First-principles data

GGA-PBEsol run on TiFeIrZn (F-43m), spins parallel finished: magnetic moment = 0.19 Bohr magnetons per atom